Simulation summary

Crystal & Symmetry & Case & Method & Remark & Result \\
\hline
reaction Rh(CH2CHCH2)(CO)2* → Rh(CH2CCH2)(CO)2* + H* on Si-terminated MnP-type RhSi(011) (axes b < a < c) precovered with 7.6 CH3 per nm² & - & periodic surface cell of 1.58 square nanometres & RPBE//rev-vdW-DF2 & the layer rearranges into a higher form than its reference, and a lower one may exist; the barrier may be far too high, as the path may not begin at the reactant's lowest pose; the search may have missed a lower arrangement of the layer; the barrier may be too low, as DFT didn't follow the whole path; the reactant is unbound in this method, so this means little & activation barrier from the adsorbed reactant 1.59 eV \\
RhAl & Pm-3m & S trapped at a vacancy of Al & r2SCAN+rVV10 on rescaled r2SCAN geometries & not checked against measurements; the small cell strains the interstitial, raising its energy & log10 of the vacancies per host atom needed to trap half of the S (100 °C) -50.3; log10 of the vacancies per host atom needed to trap half of the S (400 °C) -28.2; log10 of the vacancies per host atom needed to trap half of the S (800 °C) -18.0 \\
LaCl3(10-10) & - & reaction La(OCH3)2* + Cl* → La vacancy + LaCl(OCH3)2(g) at a top La atom (originally bonded to 8 Cl), 1.96 nm² cell & rev-vdW-DF2//r2SCAN+rVV10 & not checked against measurements & desorption energy of the etch product 4.51 eV \\
amorphous Ga-Zn oxide (Ga:Zn = 1:1) & - & O atom (bonded to 2 Ga and 1 Zn; 3.12 Å from the defect) at an O vacancy with one H 2.2 Å away (charge -1; as H on metal; the missing O was bonded to 1 Ga and 3 Zn; the metals nearest to the vacant site are Ga at 1.5 Å, Zn at 1.7 Å, Zn at 1.8 Å, Zn at 2.0 Å and Ga at 3.3 Å) & r2SCAN & not checked against measurements; a learned potential made the glass; metals trap two of the electrons; without the cell's charged background, about 0.2 eV higher per unit of positive charge; with the core hole its sign may differ & initial-state O 1s binding-energy shift (relative to its element's mean in the defect-free film) -0.04 eV; initial-state O 1s binding-energy shift (relative to the same atom without the defect) -0.06 eV \\
CH₃_ad → CH₂_ad + H_ad on Ir(211) with a pre-existing CH₃ adlayer of density 8.2 nm⁻² & - & periodic surface cell of 1.09 square nanometres & RPBE//rev-vdW-DF2 & not checked against measurements; the layer rearranges into a higher form than its reference, and a lower one may exist & reaction energy (each species adsorbed separately) 0.08 eV \\
bare Ge(100), with buckled dimers (p(2×2)) & - & band of the rock of CH3 bonded to N (mixed with the rock of CH3 bonded to C; N-C stretch of CH2 bonded to C and N; the higher in wavenumber of 2 such; 6 modes per cell) at the reacting site after the step Hf(NEtMe)4 → Hf(NEtMe)3* + NEtMe*, 1.3 nm² cell & r2SCAN+rVV10 & the product may have lower forms & harmonic wavenumber (intensity-weighted mean) 1170 cm-1; harmonic wavenumber with D in place of H 1075 cm-1 \\
O2 adsorbed on Rh(211) precovered with 1.7 (Cp) per nm² & - & 1.78 nm² cell & optB88-vdW//rev-vdW-DF2 & the same calculation in rev-vdW-DF2 missed its lab check on clean surfaces; it may split as it lands; the search may have missed a lower arrangement of the layer & adsorption energy (negative if bound) -2.42 eV \\
acetic acid adsorbed on GaAs(110), with one OH on each top Ga and one H on each top As & - & coverage 0.74 per nm², intact & r2SCAN+rVV10 & not checked against measurements; the surface is metastable, as it has a lower form & adsorption energy (negative if bound) -0.96 eV \\
bare AlN(10-10) slab & - & recoil ejection of Al from the surface, initial kinetic energy 15.51 eV on the Al atom 0.21 Å beneath the highest atom (Al-N bonds to the surface: 3), velocity 25° from the outward normal at a random open azimuth, 0.93 nm² cell, 0 K, one trajectory & r2SCAN molecular dynamics & - & greatest force pulling the Al back 4.87 eV/Å; rise of the Al at the greatest force 0.90 Å; angle of its flight from the normal (as the Al comes clear) 51 degrees; kinetic energy of its lateral motion (as the Al comes clear) 1.69 eV; kinetic energy of the slab (as the Al comes clear) 0.97 eV; largest displacement in the slab (as the Al comes clear) 0.53 Å \\
breaking of the zirconium-oxygen (Zr-O) bond of the ZrO₂ model cluster Zr(OH)₃-OZr(OH)₃ by ethanedioic acid in water & - & microsolvated by 3 extra waters, 1 mol/L etchant, metal binds the entering ligand first & B3LYP-D4/C-PCM & this method missed its lab check; the metal has fewer neighbors than in many solids, so may react far more easily than its film; the metal may hold too few waters; ωB97M-V's barriers on metals are below measured ones; forms with a further bridge, which can be much lower, were left out & Gibbs energy rise at 25 °C (between the two points that set ωB97M-V's barrier) 46.6 kJ/mol \\
cubic O₃Y₂ & - & substitutional Ti impurity at the Y site, most stable geometry for each charge state & HSE06 & not checked against measurements & transition level above valence band (+1/0) 3.68 eV; pressure coefficient of the transition level's height above the valence band (+1/0) 29 meV/GPa; pressure coefficient of the transition level's depth below the conduction band (+1/0) 0 meV/GPa \\
amorphous In-Zn-O with In:Zn = 5:1 & - & O atom (bonded to 3 In and 1 Zn at 1.97 to 2.22 Å), pristine structure from quench run 7 & r2SCAN & such values missed their lab check; a learned potential made the glass & quadrupole coupling C_Q of ¹⁷O -1.64 MHz; field-gradient asymmetry η 0.33 \\
Sn/Cu(100), single adatom at a close-packed step & - & - & transition-state theory on RPBE with r2SCAN+rVV10's prefactor & the same calculation in r2SCAN+rVV10 missed its lab check on barriers & rate per path of hopping along the step's foot (25 °C) 1.1e+09 s⁻¹; rate per path of hopping along the step's foot (100 °C) 4.9e+09 s⁻¹; rate per path of hopping along the step's foot (250 °C) 2.7e+10 s⁻¹; rate per path of hopping along the step's foot (400 °C) 7e+10 s⁻¹ \\
sphalerite-type CdTe & - & substitutional Os impurity at the Cd site, total spin moment of 2 μB in the 0 charge state and 3 μB in the -1 charge state & DD-r2SCAN & the spin is unsure; a lower electronic state was found; such values missed their lab check & emission width at 0 K (electron capture at charge 0) 0.11 eV; emission width at 0 K (hole capture at charge -1) 0.11 eV \\
ZnF2(110) & - & ligand transfer F* + AlCl2(CH3) → Cl* + AlFCl(CH3), which hands Cl to a top Zn atom (originally bonded to 5 F), 1.65 nm² cell & r2SCAN+rVV10 & not checked against measurements & adsorption energy before reaction (negative if bound) -2.77 eV; reaction energy (from the separated reactants to the separated products) -0.49 eV \\
bare tetragonal W2N(001), of the β-Mo2N type & - & ordered monolayer of the carboxylic acid C19H38O2 (R-COOH → RCOO* + ½ H2, R = octadecyl), 3.64 molecules per nm², 2 per cell & BEEF-vdW on rev-vdW-DF2 geometries & not checked against measurements; the uncoated surface has a lower, rebuilt form & reaction energy per molecule (from the uncoated surface and the gas, negative if favourable) -3.74 eV \\
hexagonal GaN & - & native Ga interstitial adjacent to a substitutional P impurity at the N site, μ_tot(q = +3) = 0 μB, μ_tot(q = +2) = 1 μB, q = +2 in a metastable atomic configuration & r2SCAN & one charge is never the lowest (negative U); such values missed their lab check & relaxation energy (charge +3, from the geometry of charge +2) 0.64 eV; Huang Rhys factor (charge +3, from the geometry of charge +2) 16; effective phonon energy (charge +3, along the +3/+2 configuration coordinate) 35 meV; effective phonon energy (charge +2, along the +3/+2 configuration coordinate) 33 meV; emission width at 0 K (hole capture at charge +2) 0.41 eV \\
isolated W adatom on Hf(0001) & - & - & transition-state theory on RPBE with PBEsol's prefactor & the same calculation in r2SCAN+rVV10 missed its lab check on barriers; the program warned about an electronic state; functionals disagree on its spin; the slab's magnetism may be an artefact & rate per path of hopping in the easiest direction (25 °C) 1.4e+10 s⁻¹; rate per path of hopping in the easiest direction (100 °C) 3.7e+10 s⁻¹ \\
TS2 structure on the In–N cleavage pathway of InCl₂(H₂O)-NHIn(OH)₂(H₂O) (a molecular model of InN) reacting with HCl in water & - & 3 further explicit waters, etchant at 1 mol/L, its parts already together, a path on which the metal first binds the new group; at this point: In-N breaks and 2 H transfers & B3LYP-D4/C-PCM & - & In-N distance (bond to the leaving group) 2.982 Å; magnitude of the imaginary frequency 159 cm-1 \\
monoclinic O₂Zr & - & interstitial H adjacent to a substitutional Sc impurity at the Zr site, charge +1, spin 1/2, about C1 symmetry, nucleus: O with 1 H at 1.85 Å, 2 Zr at 2.07 to 2.20 Å and 1 Sc at 2.11 Å, 2.68 Å from the atom with the most spin & DD-PBE0 on HSE06 geometries & a lower, rearranged state exists & isotropic ¹⁷O hyperfine coupling a -14.7 MHz; axial ¹⁷O hyperfine coupling b (A∥ = a + 2b) -14.0 MHz; quadrupole coupling eQVzz/h of ¹⁷O -1.33 MHz; net spin on the atom (in its Voronoi cell) 0.084 electrons \\
tausonite (O₃SrTi) & - & substitutional Ca impurity at the Sr site, atoms exchanged with reservoirs of the pure elements & HSE06 & not checked against measurements & formation energy with Fermi level in mid gap 0.20 eV; most stable charge with Fermi level in mid gap 0.00 e; formation energy with Fermi level at valence band top (charge +2) -1.12 eV; formation energy with Fermi level at valence band top (charge 0) 0.20 eV \\
polar Pca2₁ HfO₂ containing Y on 6.25% of cation sites together with compensating O-site vacancies on 1.56% of O sites & - & film orientation (111), biaxial strain +3%, one Hf₃₀Y₂O₆₃ SQS, switching path: uniform, via tetragonal & r2SCAN+rVV10 & the tetragonal structure is no minimum here, so the path may pass by others & mean travel of the anions relative to the cations 0.443 Å; effective charge of an anion over its travel -1.92 e \\
amorphous multicomponent oxide with In, Ga and Zn cations in a mole ratio of 2:3:1 & - & O atom (bonded to 2 Ga and 1 Zn; 3.01 Å from the defect) at an O vacancy (charge 0; the missing O was bonded to 3 In; nearest metals In at 1.4 Å, In at 2.1 Å, In at 2.2 Å, Ga at 3.1 Å and Zn at 3.3 Å) & r2SCAN & such values missed their lab check; a learned potential made the glass & quadrupole coupling C_Q of ¹⁷O 5.72 MHz; field-gradient asymmetry η 0.11 \\
HfO₄Zr & No. 7 & substitutional Ga impurity at the Hf site adjacent to a substitutional C impurity at the O site, polar orthorhombic phase, Hf and Zr in alternate (001) planes, charge +1, on the O site with 2 Hf at 2.12 to 2.24 Å and 2 Zr at 2.15 to 2.26 Å, atom: Zr with 6 O at 2.03 to 2.27 Å and 1 C at 2.36 Å, 2.3 Å from the defect & r2SCAN & - & Bader charge of Zr (ground state) 2.56 e; change in the Bader charge of Zr (from the perfect crystal) -0.12 e \\
cubic MgO & No. 225 & substitutional Pb impurity at the Mg site, +2 charge state, 1 × 10²⁰ defects per cm³, excluding phonon scattering by free carriers & HSE06 (partly with r2SCAN force constants) + T-matrix and Boltzmann transport & the same calculation in r2SCAN missed its lab check on dopants that give free carriers; the defect's scattering is probably a little low & mean phonon-defect scattering rate from the force-constant change alone (2 THz) 0.14 ns⁻¹; mean phonon-defect scattering rate from the force-constant change alone (3 THz) 0.90 ns⁻¹; mean phonon-defect scattering rate from the force-constant change alone (4 THz) 2.8 ns⁻¹; mean phonon-defect scattering rate from the force-constant change alone (6 THz) 13 ns⁻¹; mean phonon-defect scattering rate from the force-constant change alone (8 THz) 80 ns⁻¹; mean phonon-defect scattering rate from the force-constant change alone (12 THz) 200 ns⁻¹ \\
rutile O₂Sn & - & substitutional Zn impurity at the Sn site adjacent to a substitutional Ga impurity at the Sn site, charge -2, spin 1/2, about Cs symmetry, nucleus: Sn with 6 O at 1.99 to 2.14 Å, 2.14 Å from the atom with the most spin & DD-PBE0 on HSE06 geometries & - & net spin on the atom (in its Voronoi cell) -0.006 electrons \\
monoclinic HfO₂(-111) with hydroxyl coverages of 2.3 OH/nm² (terminal) and 2.3 OH/nm² (bridging) & - & reaction O-H* + O-Ti(OiPr)3* → (O)2Ti(OiPr)2* + iPrOH (later ligand exchange; following O-H* + Ti(OiPr)4 → O-Ti(OiPr)3* + iPrOH; the grafted Ti is bonded to two O of the surface), 1.31 nm² simulation cell & transition-state theory on r2SCAN+rVV10 & this method missed its lab check on barriers; a higher saddle may lie on the way; a lower path may exist; the products lie above the transition state & log10 of the rate constant of crossing the barrier in s⁻¹ (100 °C) -5.6; log10 of the rate constant of crossing the barrier in s⁻¹ (200 °C) -1.8; log10 of the rate constant of crossing the barrier in s⁻¹ (300 °C) 0.7; log10 of the rate constant of crossing the barrier in s⁻¹ (400 °C) 2.4 \\
NiSi & Pnma & K migration by the vacancy mechanism, on Si's site, paired with a vacancy of Si, axes b < a < c & r2SCAN & this method missed its lab check; an upper bound & activation energy of diffusion at a fixed vacancy concentration 0.18 eV \\
beta-N₄Si₃ & No. 176 & substitutional Re impurity at the Si site, charge +1, spin 1, about Cs symmetry, nucleus: Si with 4 N at 1.73 to 1.76 Å, 3.25 Å from the atom with the most spin, mean of 2 alike & HSE06 & the isotropic part lacks core polarization & isotropic ²⁹Si hyperfine coupling a -14.8 MHz; axial ²⁹Si hyperfine coupling b (A∥ = a + 2b) -1.36 MHz \\
H-covered Ge(001)-2×1 & - & reaction Si2H6(g) + H* → Si2H5* + H2(g) (exchange with a surface group; the molecule's Si atom gives one of its own H atoms to the leaving group, and takes the surface's) at a surface Sn atom next to Ge, 2.56 nm² cell & ωB97M-V//r2SCAN+rVV10 & not checked against measurements & adsorption energy before reaction (negative if bound) -0.47 eV; reaction energy (from the separated reactants to the separated products) -0.52 eV; reaction energy (from the separated reactants to the adsorbed products, before desorption) -0.60 eV; desorption energy of the gaseous product 0.08 eV \\
SiH₃–Cl bond-breaking step SiH₃Cl* → SiH₃* + Cl* on Si-terminated CoSi₂(111) with 1.8 PF₃ nm⁻² preadsorbed & - & periodic surface cell of 1.12 square nanometres & rev-vdW-DF2 & not checked against measurements & reaction energy (each species adsorbed separately) -0.61 eV \\
single H trapped at an O vacancy in amorphous In–Si–O with an In:Si cation ratio of 5:1 & - & EF at the conduction band edge, referenced to half the total energies of O₂ and H₂ & HISS & a learned potential made the glass; not checked against measurements & standard deviation over sites of the formation energy (charge +1) 0.47 eV \\